First-principles data

Sc2NS (space group R-3m), start: PBEsol; G0W0 from PBEsol; inelastic lifetime τ of 2 eV electrons from PBEsol-based G0W0 4.5 fs; PBEsol+G₀W₀ inelastic mean free path (IMFP) of 2 eV electrons 1.5 nm; G0W0/PBEsol hot-hole lifetime at 2 eV 19.1 fs; hole λ_inel (2 eV, G₀W₀ on PBEsol) 7.8 nm; PBEsol+G₀W₀ inelastic mean free path (IMFP) of 5 eV electrons 0.4 nm
triclinic HfZrCu2(1 0 0) surface (space group P1, triclinic); r2SCAN meta-GGA; surface formation energy 1.80 J m-2
rhombohedral CaLuHf2N4 (space group R-3m, rhombohedral); r2SCAN meta-GGA; difference in %R between polarizations (λ = 633 nm) 30 points; avg. imaginary dielectric constant from band-to-band transitions (800–2500 nm) 6.7; average 700–1350 nm optical absorption per particle volume for a small spherical nanoparticle in water 33.9 μm² per μm³; average 400–700 nm optical absorption per particle volume for a small spherical nanoparticle in water 4.9 μm² per μm³
Tl2SiS4 (space group P-1); r²SCAN+rVV10; ΔH_f -0.57 eV atom⁻¹
orthorhombic HfTi2O6 (space group Pbcn, orthorhombic); HSE06 hybrid DFT; calculated bandgap 4.85 eV
orthorhombic Pb4Lu2O7 (space group Ima2, orthorhombic), NSP calculation; r2SCAN meta-GGA; ΔH_f -2.21 eV atom⁻¹
tetragonal Cd4Mn5Te9 (space group I-4m2, tetragonal); r²SCAN+rVV10; ΔH_f -0.53 eV atom⁻¹
tetragonal La2Be2SiO7 (space group P-421m, tetragonal), temperature: 300; r2SCAN meta-GGA; phonon thermal conductivity along the c axis at 300 K from r2SCAN Boltzmann transport calculations 8.01 W/m·K
trigonal Mn3CoPd2 (space group P-3m1, trigonal); r2SCAN meta-GGA; K_0 151 GPa
monoclinic thionyl fluoride (SOF2) (space group P21, monoclinic); HSE06+D3; ΔH_f -1.59 eV atom⁻¹
TeSe5 (space group P1), (02-1) surface; r²SCAN+rVV10; surface formation energy 0.23 J m-2
orthorhombic ZrSnTe3 (space group Pnma, orthorhombic); derived from AMSET without the carriers' screening of phonons (r²SCAN's bands fitted to HSE06's, with spin-orbit coupling), and from the phonons' Boltzmann equation (r²SCAN+rVV10); peak p-type ZT at 600 K with the lattice thermal conductivity scaled from 300 K 0.81